Relaxed structures from a DFT study of these cases:
- N on O's site with added H near the interface of amorphous Al2O3 on β-Ga2O3(-201)
- N on O's site near the interface of amorphous Al2O3 on β-Ga2O3(-201)

They can include metastable forms and reference structures, such as a clean host or a free molecule. Learned potentials proposed many of the starting structures, and made any amorphous part.

A periodic cell (Al48Ga60NO161, charge +1), relaxed in r2SCAN:
270
Lattice="10.5862 0 0 0.3246 10.5813 0 0 0 25.3893" pbc="T T T"
Al 0.475 9.907 0.039
Ga 5.974 8.666 0.128
Ga 3.682 6.645 0.224
Ga 7.837 0.129 0.435
Ga 9.883 2.239 0.363
Ga 1.695 4.224 0.444
O 3.383 4.843 0.826
O 5.451 6.929 0.791
O 7.608 9.061 1.043
O 0.992 2.659 1.089
O 0.406 5.502 1.081
O 4.767 9.941 1.107
O 9.597 0.455 1.19
O 3.886 1.9 1.238
O 6.208 4.003 1.157
O 8.393 6.122 1.171
O 6.653 1.421 1.264
O 2.614 7.68 1.289
O 10.493 8.477 1.319
O 1.853 10.414 1.32
O 8.822 3.373 1.423
Ga 6.46 5.873 2.027
Ga 4.344 3.75 2.091
Ga 2.082 1.59 2.236
Ga 8.694 8.01 2.194
Ga 3.218 9.263 2.17
Ga 1.044 7.173 2.252
Ga 5.071 0.782 2.421
Ga 7.273 2.888 2.483
Ga 9.386 4.935 2.488
Ga 10.846 10.1 2.639
O 4.943 5.298 3.136
O 2.769 3.198 3.173
O 7.124 7.349 3.167
O 3.319 0.377 3.301
O 5.507 2.517 3.337
O 9.897 6.705 3.268
O 7.666 4.629 3.363
O 2.075 6.023 3.439
O 4.29 8.18 3.425
O 1.492 8.822 3.416
O 0.632 1.067 3.498
O 9.261 9.435 3.467
O 6.455 10.248 3.517
O 8.325 1.758 3.608
O 10.525 3.921 3.584
Ga 3.788 6.487 3.962
Ga 5.99 8.526 4.02
Ga 1.665 4.348 4.077
Ga 7.795 0.093 4.161
Ga 10.009 2.255 4.154
Ga 9.75 6.884 5.136
Ga 3.188 0.527 5.154
Ga 5.372 2.654 5.193
Ga 7.553 4.771 5.21
Ga 1.378 8.958 5.253
O 4.886 0.967 5.728
O 9.255 5.211 5.741
O 7.065 3.088 5.765
O 0.839 7.287 5.76
O 3.061 9.442 5.762
O 4.221 3.849 5.947
O 1.49 4.496 5.944
O 3.663 6.612 5.873
O 5.86 8.711 5.906
O 7.679 0.263 6.004
O 2.059 1.723 5.972
O 9.86 2.394 6.006
O 6.404 5.966 5.95
O 8.604 8.054 5.961
O 10.784 10.17 5.987
Ga 4.849 5.389 6.947
Ga 4.096 8.355 6.942
Ga 0.494 1.144 6.981
Ga 8.097 2.034 7.019
Ga 2.675 3.264 6.976
Ga 10.28 4.151 6.991
Ga 1.897 6.239 6.961
Ga 7.047 7.488 6.963
Ga 9.225 9.593 6.985
Ga 6.25 10.488 6.971
O 9.302 0.783 8.016
O 6.544 1.447 8.027
O 0.91 2.912 7.993
O 8.727 3.57 8.042
O 3.106 5.037 7.997
O 0.344 5.666 8.02
O 5.272 7.128 7.985
O 2.519 7.789 7.966
O 7.455 9.233 7.995
O 4.716 9.895 7.985
O 1.524 0.076 8.213
O 3.716 2.212 8.22
O 5.887 4.337 8.229
O 8.072 6.428 8.236
O 10.243 8.549 8.252
Ga 3.227 0.516 8.729
Ga 5.401 2.661 8.789
Ga 7.572 4.765 8.83
Ga 9.768 6.858 8.79
Ga 1.37 8.973 8.764
Ga 0.763 3.074 9.84
Ga 5.165 7.244 9.848
Ga 7.338 9.365 9.842
Ga 9.182 0.934 9.861
Ga 2.985 5.176 9.862
O 0.289 1.386 10.406
O 2.465 3.499 10.405
O 6.849 7.697 10.433
O 4.668 5.593 10.48
O 8.98 9.869 10.499
O 3.102 0.641 10.586
O 10.193 4.254 10.646
O 3.992 8.443 10.606
O 1.223 9.122 10.63
O 6.201 10.576 10.63
O 8.04 2.103 10.714
O 5.306 2.794 10.669
O 7.456 4.898 10.707
O 1.813 6.367 10.655
O 9.649 7.024 10.664
Ga 1.328 0.295 11.601
Ga 6.449 1.552 11.627
Ga 3.515 2.431 11.612
Ga 2.433 7.898 11.648
Ga 4.619 9.99 11.576
Ga 8.645 3.683 11.715
Ga 0.247 5.79 11.659
Ga 7.876 6.657 11.711
Ga 10.071 8.761 11.667
Ga 5.718 4.539 11.795
O 4.644 1.163 12.64
O 1.993 1.806 12.606
O 2.834 9.624 12.644
O 10.641 10.336 12.637
O 4.111 3.958 12.667
O 6.32 6.109 12.736
O 8.507 8.22 12.68
O 9.131 5.468 12.764
O 0.664 7.594 12.792
O 5.659 8.931 12.825
O 9.739 2.614 12.853
O 6.983 3.365 12.87
O 1.293 4.731 12.852
O 3.43 6.884 12.957
N 7.259 0.668 13.217
Ga 0.864 3.026 13.313
Ga 9.193 0.958 13.396
Ga 2.971 5.176 13.442
Ga 5.128 7.302 13.454
Ga 7.331 9.345 13.455
Al 4.648 1.091 14.394
O 6.562 1.286 14.437
Al 2.768 9.719 14.409
Al 9.216 5.53 14.562
Al 0.554 7.709 14.604
Al 7.084 3.28 14.75
O 4.441 10.075 14.886
O 1.352 0.286 15.148
O 8.776 3.899 15.077
O 0.236 6.037 15.11
O 9.199 1.109 15.236
O 0.952 2.944 15.156
O 5.731 4.437 15.199
O 2.148 8.263 15.185
O 3.706 2.27 15.337
O 2.954 5.075 15.255
O 8.021 6.638 15.295
O 5.339 7.343 15.312
O 7.306 9.397 15.317
O 9.967 8.803 15.457
Al 6.422 6.01 15.846
Al 2.014 1.718 15.959
Al 9.953 2.817 16.053
Al 4.113 3.906 16.088
Al 7.228 0.616 16.151
Al 5.546 9.005 16.18
Al 10.483 10.429 16.235
Al 1.435 5.222 16.432
Al 8.437 8.162 16.363
O 7.26 2.448 16.454
O 5.574 0.176 16.909
Al 2.317 8.371 16.997
O 10.595 4.204 17.132
O 0.114 1.481 17.151
O 3.951 9.068 17.265
O 8.707 10.464 17.315
O 2.661 4.185 17.399
O 6.867 5.288 17.379
O 1.506 6.825 17.357
O 6.764 8.12 17.369
O 2.64 1.09 17.544
O 1.047 9.564 17.454
O 5.042 3.534 17.684
O 9.301 7.149 17.683
Al 4.101 0.155 17.895
Al 6.863 3.411 17.934
Al 1.097 0.528 18.302
Al 8.209 5.879 18.334
Al 3.768 4.119 18.736
Al 0.313 7.372 18.711
O 8.488 4.126 18.756
Al 7.799 0.474 18.943
Al 10.256 4.052 18.852
O 6.678 1.897 19.047
Al 6.644 8.206 19.144
O 10.673 5.697 19.544
O 4.431 0.422 19.632
O 2.105 7.896 19.616
O 4.149 5.549 19.675
O 7.513 6.727 19.721
O 4.935 8.306 19.72
O 0.489 2.839 19.835
O 7.552 9.57 19.761
O 10.303 8.56 19.918
O 1.181 0.17 19.956
O 9.15 0.658 19.97
O 3.493 2.906 19.99
Al 3.602 7.166 20.142
Al 5.264 2.063 20.237
Al 1.953 3.033 20.826
Al 1.249 9.091 20.837
Al 4.447 9.701 20.788
Al 10.55 1.243 20.947
O 5.84 3.699 20.933
Al 9.084 9.549 20.926
Al 5.034 5.272 21.334
Al 0.325 5.768 21.304
Al 7.997 6.451 21.413
O 1.672 4.622 21.664
O 9.24 5.182 21.826
O 4.09 6.832 21.818
O 2.938 9.406 21.751
O 5.453 1.445 21.931
O 8.662 7.984 21.944
O 10.633 10.19 21.943
O 1.575 1.796 21.966
O 0.91 7.273 21.99
O 6.409 6.214 22.073
O 5.563 9.292 22.084
O 9.513 2.175 22.258
O 8.167 10.502 22.346
Al 5.623 3.098 22.747
O 4.294 4.356 22.735
Al 6.178 0.041 22.755
Al 5.489 7.618 22.837
Al 8.9 3.698 22.916
Al 9.276 0.615 23.247
Al 2.661 4.732 23.169
O 7.197 3.672 23.486
Al 3.109 9.386 23.553
Al 1.744 1.696 23.695
Al 0.987 7.339 23.726
Al 8.633 8.26 23.698
O 6.923 7.933 24.001
O 3.062 0.505 24.099
O 2.069 3.385 24.155
O 2.205 6.105 24.213
O 9.876 7.01 24.244
O 4.274 8.14 24.191
O 1.533 8.922 24.257
O 0.246 0.999 24.373
O 5.276 2.381 24.39
O 9.76 4.122 24.421
O 9.425 9.697 24.422
O 6.203 10.472 24.506
O 8.267 1.648 24.686
Al 6.814 2.854 25.149
Al 4.492 0.944 25.152
Al 9.589 5.634 25.311

A periodic cell (Al48Ga60NO161, charge +1), relaxed in r2SCAN:
270
Lattice="10.5862 0 0 0.3246 10.5813 0 0 0 25.3893" pbc="T T T"
Al 0.466 9.923 0.034
Ga 5.973 8.672 0.13
Ga 3.682 6.652 0.224
Ga 7.831 0.137 0.428
Ga 9.881 2.247 0.353
Ga 1.694 4.225 0.45
O 3.382 4.85 0.822
O 5.451 6.936 0.791
O 7.61 9.066 1.036
O 0.988 2.66 1.087
O 0.404 5.506 1.077
O 4.767 9.947 1.105
O 9.594 0.461 1.18
O 3.884 1.905 1.241
O 6.207 4.013 1.161
O 8.393 6.127 1.166
O 6.656 1.429 1.263
O 2.612 7.688 1.286
O 10.492 8.485 1.312
O 1.851 10.422 1.316
O 8.814 3.381 1.408
Ga 6.461 5.877 2.026
Ga 4.345 3.756 2.089
Ga 2.082 1.595 2.235
Ga 1.044 7.18 2.249
Ga 8.695 8.016 2.19
Ga 3.217 9.27 2.17
Ga 5.071 0.787 2.423
Ga 7.273 2.893 2.484
Ga 9.385 4.941 2.484
Ga 10.846 10.106 2.633
O 4.942 5.304 3.133
O 2.766 3.206 3.165
O 7.126 7.354 3.162
O 3.32 0.38 3.3
O 5.508 2.521 3.335
O 9.899 6.711 3.264
O 7.669 4.634 3.359
O 2.075 6.028 3.435
O 4.292 8.185 3.422
O 1.494 8.827 3.412
O 0.633 1.069 3.494
O 9.263 9.441 3.461
O 6.46 10.251 3.512
O 8.33 1.761 3.601
O 10.525 3.923 3.574
Ga 3.789 6.492 3.959
Ga 5.992 8.531 4.018
Ga 1.663 4.353 4.073
Ga 7.798 0.097 4.157
Ga 10.014 2.258 4.153
Ga 9.757 6.886 5.133
Ga 3.195 0.528 5.155
Ga 5.378 2.654 5.191
Ga 7.56 4.774 5.207
Ga 1.387 8.959 5.25
O 4.896 0.966 5.72
O 9.265 5.212 5.731
O 7.074 3.088 5.754
O 0.846 7.29 5.757
O 3.071 9.44 5.758
O 4.224 3.849 5.94
O 1.493 4.494 5.939
O 6.411 5.971 5.943
O 3.668 6.614 5.869
O 5.871 8.717 5.904
O 7.69 0.263 6
O 2.062 1.723 5.963
O 9.871 2.389 6.003
O 8.615 8.06 5.96
O 10.797 10.168 5.992
Ga 4.854 5.391 6.938
Ga 4.102 8.358 6.942
Ga 0.509 1.141 6.985
Ga 8.107 2.034 7.009
Ga 2.68 3.26 6.971
Ga 10.291 4.151 6.986
Ga 1.903 6.239 6.957
Ga 7.056 7.493 6.959
Ga 9.236 9.595 6.986
Ga 6.258 10.489 6.969
O 9.315 0.778 8.013
O 6.55 1.45 8.009
O 0.919 2.907 7.994
O 8.735 3.576 8.017
O 3.11 5.032 7.986
O 0.351 5.671 8.009
O 5.283 7.135 7.976
O 2.526 7.788 7.962
O 7.469 9.241 8
O 4.723 9.896 7.985
O 1.54 0.074 8.223
O 3.719 2.2 8.206
O 5.894 4.336 8.209
O 8.086 6.436 8.221
O 10.246 8.56 8.276
Ga 3.242 0.512 8.756
Ga 5.401 2.661 8.767
Ga 7.581 4.77 8.799
Ga 9.781 6.856 8.796
Ga 1.385 8.969 8.776
Ga 0.791 3.056 9.849
Ga 5.175 7.267 9.838
Ga 7.338 9.375 9.848
Ga 9.199 0.94 9.854
Ga 2.983 5.166 9.85
O 0.304 1.372 10.418
O 2.489 3.485 10.405
O 4.673 5.604 10.437
O 6.864 7.702 10.432
O 8.978 9.888 10.543
O 5.848 0.005 10.593
O 3.115 0.646 10.617
O 8.039 2.15 10.607
O 5.288 2.795 10.636
O 10.22 4.258 10.62
O 4.004 8.452 10.607
O 1.248 9.103 10.64
O 7.477 4.915 10.667
O 1.829 6.355 10.656
O 9.671 7.014 10.666
Ga 1.364 0.289 11.62
Ga 6.455 1.575 11.596
Ga 3.523 2.425 11.65
Ga 4.636 9.989 11.62
Ga 8.679 3.679 11.651
Ga 5.701 4.554 11.7
Ga 0.269 5.774 11.677
Ga 7.896 6.638 11.704
Ga 2.464 7.879 11.655
Ga 10.104 8.734 11.69
O 1.992 1.815 12.642
O 4.706 1.175 12.687
O 6.943 3.33 12.713
O 4.139 3.962 12.661
O 6.335 6.073 12.715
O 8.541 8.165 12.689
O 2.884 9.614 12.663
O 10.735 10.286 12.655
O 9.732 2.601 12.83
O 9.133 5.425 12.765
O 0.697 7.54 12.791
O 5.678 8.906 12.828
N 7.481 0.503 12.854
O 1.309 4.695 12.852
O 3.463 6.854 12.949
Ga 9.255 0.918 13.353
Ga 0.838 3.017 13.388
Ga 7.362 9.332 13.424
Ga 2.979 5.155 13.452
Ga 5.16 7.272 13.466
Al 2.81 9.723 14.432
Al 4.684 1.177 14.478
Al 6.943 3.364 14.503
Al 9.17 5.495 14.585
Al 0.586 7.637 14.605
O 6.402 1.653 14.842
O 4.475 10.128 14.928
O 8.588 3.868 15.052
O 0.217 5.968 15.116
O 1.327 0.242 15.158
O 9.125 0.969 15.196
O 0.775 2.916 15.221
O 5.709 4.469 15.211
O 2.188 8.23 15.163
O 2.915 5.038 15.263
O 8.038 6.662 15.322
O 5.358 7.348 15.316
O 7.295 9.46 15.271
O 3.586 2.286 15.353
O 10.013 8.748 15.415
Al 6.457 6.036 15.902
Al 1.896 1.718 16.005
Al 7.352 0.647 16.114
Al 4.089 3.881 16.096
Al 9.67 2.734 16.206
Al 5.584 9.035 16.167
Al 10.546 10.348 16.172
Al 1.385 5.144 16.441
Al 8.481 8.27 16.427
O 5.665 0.157 17.026
O 7.946 2.275 16.997
Al 2.369 8.304 16.967
O 0.12 1.374 17.134
O 10.499 4.17 17.185
O 1.535 6.771 17.347
O 3.978 9.051 17.256
O 8.739 10.204 17.259
O 2.669 4.143 17.419
O 6.937 5.246 17.396
O 6.767 8.093 17.352
O 2.63 1.042 17.548
O 1.069 9.455 17.464
O 5.113 3.49 17.673
O 9.331 7.178 17.709
Al 4.12 0.146 17.904
Al 6.987 3.395 18.079
Al 1.105 0.435 18.288
Al 8.226 5.926 18.365
Al 3.82 4.092 18.726
Al 0.353 7.399 18.689
Al 7.787 0.48 18.829
Al 10.235 4.088 18.918
O 8.479 4.228 18.969
Al 6.628 8.239 19.127
O 6.658 1.886 19.164
O 10.71 5.735 19.561
O 2.094 7.89 19.632
O 4.394 0.423 19.655
O 4.171 5.542 19.66
O 7.497 6.781 19.727
O 4.922 8.315 19.714
O 7.546 9.601 19.731
O 9.148 0.667 19.905
O 0.476 2.857 19.865
O 10.293 8.584 19.924
O 1.157 0.163 19.959
O 3.495 2.914 20.002
Al 3.603 7.155 20.122
Al 5.23 2.047 20.279
Al 1.953 3.056 20.83
Al 4.426 9.696 20.795
Al 10.55 1.265 20.93
Al 1.24 9.092 20.87
Al 9.043 9.576 20.914
O 5.825 3.699 20.96
Al 5.033 5.278 21.338
Al 0.332 5.8 21.313
Al 7.99 6.473 21.406
O 1.673 4.646 21.676
O 9.247 5.218 21.839
O 4.086 6.839 21.805
O 2.922 9.417 21.766
O 8.65 8.012 21.941
O 10.603 10.221 21.928
O 5.404 1.454 21.973
O 1.573 1.809 21.964
O 0.897 7.32 21.995
O 6.408 6.221 22.077
O 5.554 9.295 22.084
O 9.496 2.191 22.232
O 8.146 10.542 22.319
Al 6.16 0.05 22.756
Al 5.614 3.113 22.767
O 4.294 4.38 22.757
Al 5.483 7.622 22.834
Al 8.894 3.72 22.904
Al 9.261 0.632 23.234
Al 2.659 4.745 23.18
O 7.197 3.687 23.492
Al 3.107 9.397 23.564
Al 1.744 1.706 23.693
Al 0.981 7.357 23.737
Al 8.628 8.261 23.701
O 6.918 7.94 23.999
O 3.061 0.517 24.106
O 2.067 3.393 24.158
O 2.197 6.122 24.212
O 9.872 7.016 24.244
O 4.269 8.144 24.19
O 1.527 8.94 24.26
O 0.238 1.014 24.36
O 5.277 2.399 24.41
O 9.761 4.125 24.411
O 9.414 9.708 24.405
O 6.203 10.48 24.508
O 8.264 1.655 24.676
Al 4.493 0.956 25.155
Al 6.822 2.869 25.156
Al 9.588 5.635 25.306

A periodic cell (Al48Ga60NO161, charge +2, net moment 1 μB), relaxed in r2SCAN:
270
Lattice="10.5862 0 0 0.3246 10.5813 0 0 0 25.3893" pbc="T T T"
Al 0.47 9.928 0.039
Ga 3.64 6.638 0.223
Ga 9.888 2.243 0.344
Ga 5.954 8.579 0.251
Ga 7.864 0.144 0.459
Ga 1.677 4.22 0.461
O 3.366 4.838 0.817
O 5.431 6.868 0.777
O 7.608 9.069 1.023
O 4.799 9.947 1.037
O 0.975 2.652 1.083
O 0.386 5.498 1.074
O 9.614 0.462 1.18
O 3.874 1.895 1.244
O 6.161 3.998 1.17
O 8.376 6.117 1.156
O 6.678 1.422 1.28
O 8.715 3.375 1.307
O 2.596 7.693 1.281
O 10.486 8.487 1.307
O 1.864 10.421 1.308
Ga 4.325 3.763 2.112
Ga 6.448 5.842 2.057
Ga 2.067 1.589 2.248
Ga 8.694 8.01 2.205
Ga 3.184 9.258 2.207
Ga 1.032 7.175 2.259
Ga 5.08 0.796 2.453
Ga 7.259 2.877 2.528
Ga 9.365 4.942 2.475
Ga 10.842 10.097 2.647
O 4.927 5.295 3.145
O 7.104 7.354 3.13
O 2.747 3.2 3.153
O 3.331 0.358 3.286
O 5.496 2.513 3.347
O 9.886 6.707 3.257
O 7.66 4.621 3.353
O 2.073 6.013 3.413
O 4.303 8.165 3.385
O 1.494 8.822 3.411
O 9.252 9.438 3.445
O 0.635 1.06 3.489
O 10.512 3.896 3.518
O 6.469 10.228 3.487
O 8.349 1.741 3.58
Ga 3.775 6.487 3.977
Ga 5.987 8.518 4.038
Ga 1.641 4.348 4.072
Ga 7.795 0.088 4.172
Ga 10.02 2.246 4.171
Ga 9.757 6.874 5.147
Ga 3.2 0.51 5.167
Ga 5.378 2.64 5.223
Ga 7.564 4.76 5.227
Ga 1.386 8.946 5.269
O 4.909 0.937 5.697
O 7.091 3.062 5.728
O 9.281 5.185 5.7
O 0.86 7.263 5.727
O 3.085 9.411 5.727
O 4.221 3.842 5.935
O 1.489 4.477 5.927
O 6.409 5.963 5.931
O 3.668 6.602 5.866
O 8.608 8.053 5.941
O 5.869 8.701 5.901
O 7.692 0.252 5.999
O 2.064 1.71 5.951
O 9.878 2.38 6.002
O 10.793 10.163 5.973
Ga 4.857 5.379 6.949
Ga 0.511 1.127 6.995
Ga 8.112 2.022 7.023
Ga 2.68 3.247 6.977
Ga 10.294 4.138 6.995
Ga 1.902 6.227 6.964
Ga 7.059 7.481 6.968
Ga 4.102 8.347 6.954
Ga 9.238 9.582 6.995
Ga 6.261 10.477 6.984
O 2.525 7.779 7.947
O 9.323 0.767 8.007
O 6.546 1.445 7.994
O 0.927 2.894 7.993
O 8.733 3.573 8
O 3.111 5.018 7.982
O 0.35 5.66 7.995
O 5.286 7.118 7.975
O 7.471 9.224 7.993
O 4.717 9.887 7.969
O 1.553 0.053 8.206
O 3.732 2.181 8.193
O 5.905 4.314 8.196
O 8.096 6.414 8.205
O 10.268 8.527 8.236
Ga 3.247 0.5 8.765
Ga 5.406 2.646 8.784
Ga 7.584 4.756 8.81
Ga 9.784 6.843 8.801
Ga 1.388 8.956 8.782
Ga 5.188 7.246 9.847
Ga 9.208 0.917 9.862
Ga 0.803 3.038 9.857
Ga 2.995 5.146 9.857
Ga 7.354 9.357 9.855
O 0.32 1.351 10.411
O 2.506 3.462 10.401
O 4.689 5.578 10.431
O 6.878 7.679 10.427
O 9.018 9.841 10.486
O 3.123 0.633 10.619
O 8.048 2.144 10.583
O 5.303 2.774 10.645
O 10.229 4.242 10.617
O 1.839 6.338 10.647
O 4.014 8.435 10.601
O 1.264 9.087 10.637
O 6.172 10.57 10.565
O 7.485 4.901 10.671
O 9.68 6.992 10.663
Ga 1.375 0.274 11.627
Ga 6.484 1.536 11.593
Ga 8.684 3.656 11.649
Ga 4.654 9.975 11.612
Ga 3.539 2.406 11.659
Ga 5.714 4.532 11.71
Ga 0.276 5.76 11.674
Ga 7.907 6.62 11.714
Ga 2.473 7.864 11.651
Ga 10.105 8.727 11.681
O 2.003 1.801 12.649
O 4.722 1.162 12.693
O 6.952 3.317 12.724
O 4.149 3.946 12.67
O 6.342 6.058 12.721
O 8.552 8.144 12.686
O 2.906 9.602 12.665
O 10.752 10.271 12.653
N 7.519 0.46 12.817
O 9.739 2.593 12.835
O 9.141 5.402 12.777
O 0.709 7.524 12.778
O 5.679 8.897 12.836
O 1.317 4.683 12.85
O 3.472 6.839 12.944
Ga 9.261 0.904 13.337
Ga 0.845 3.006 13.383
Ga 2.986 5.143 13.448
Ga 7.372 9.323 13.407
Ga 5.167 7.259 13.463
Al 2.838 9.721 14.429
Al 4.7 1.2 14.48
Al 6.922 3.365 14.51
Al 9.172 5.474 14.596
Al 0.598 7.626 14.584
O 6.359 1.708 14.94
O 4.496 10.153 14.969
O 8.569 3.851 15.1
O 0.221 5.963 15.123
O 2.205 8.222 15.149
O 1.341 0.225 15.165
O 9.127 0.974 15.192
O 0.775 2.902 15.22
O 5.699 4.488 15.227
O 2.911 5.036 15.261
O 8.046 6.654 15.332
O 5.361 7.354 15.317
O 7.293 9.465 15.266
O 3.58 2.295 15.357
O 10.028 8.736 15.4
Al 6.458 6.044 15.909
Al 1.91 1.713 15.985
Al 7.375 0.643 16.061
Al 4.094 3.887 16.092
Al 9.683 2.712 16.211
Al 5.606 9.03 16.166
Al 10.553 10.335 16.151
Al 1.394 5.151 16.434
Al 8.495 8.265 16.409
Al 2.387 8.295 16.94
O 5.743 0.126 17.13
O 0.13 1.356 17.13
O 7.982 2.197 17.103
O 10.518 4.161 17.188
O 8.769 10.167 17.229
O 3.991 9.051 17.265
O 2.692 4.17 17.428
O 6.934 5.242 17.406
O 1.551 6.776 17.357
O 6.774 8.066 17.351
O 2.65 1.041 17.544
O 1.08 9.43 17.466
O 5.13 3.476 17.71
O 9.331 7.186 17.716
Al 4.141 0.147 17.901
Al 7.008 3.409 18.089
Al 1.13 0.419 18.245
Al 8.209 5.953 18.369
Al 7.705 0.503 18.692
Al 3.838 4.132 18.726
Al 0.349 7.435 18.668
Al 10.238 4.124 18.912
O 8.484 4.259 18.984
Al 6.618 8.264 19.111
O 6.67 1.916 19.232
O 10.719 5.764 19.564
O 4.367 0.464 19.665
O 4.178 5.575 19.679
O 7.474 6.805 19.744
O 2.073 7.919 19.658
O 4.912 8.347 19.723
O 7.547 9.637 19.704
O 9.119 0.752 19.847
O 1.06 0.198 19.931
O 0.466 2.902 19.892
O 10.257 8.619 19.917
O 3.503 2.968 20.023
Al 3.59 7.183 20.115
Al 5.203 2.107 20.271
Al 1.953 3.104 20.83
Al 4.382 9.727 20.779
Al 10.572 1.326 20.95
Al 1.196 9.095 20.875
Al 9.004 9.553 20.91
O 5.841 3.77 20.983
Al 0.328 5.824 21.308
Al 5.03 5.332 21.365
Al 7.969 6.493 21.415
O 1.681 4.68 21.694
O 9.233 5.246 21.843
O 4.071 6.878 21.811
O 2.878 9.458 21.755
O 10.57 10.26 21.902
O 5.383 1.536 21.969
O 1.576 1.834 21.952
O 0.86 7.35 22.005
O 8.605 8.039 21.969
O 6.4 6.279 22.143
O 5.505 9.359 22.085
O 9.478 2.212 22.211
O 7.817 0.01 22.259
Al 6.155 0.116 22.656
Al 5.657 3.171 22.748
O 4.321 4.412 22.822
Al 5.442 7.688 22.843
Al 8.9 3.748 22.896
Al 9.25 0.646 23.225
Al 2.661 4.758 23.198
O 7.209 3.689 23.536
Al 3.076 9.404 23.553
Al 1.735 1.72 23.684
Al 0.95 7.365 23.744
Al 8.607 8.289 23.726
O 6.857 8.121 24.02
O 3.038 0.522 24.101
O 2.079 3.394 24.163
O 2.177 6.136 24.217
O 4.24 8.166 24.197
O 0.236 1.02 24.343
O 9.834 7.03 24.253
O 1.501 8.949 24.253
O 5.902 0.15 24.416
O 5.331 2.33 24.448
O 9.783 4.137 24.391
O 9.401 9.731 24.397
O 8.285 1.642 24.665
Al 4.411 0.9 25.213
Al 6.936 2.878 25.238
Al 9.578 5.633 25.303
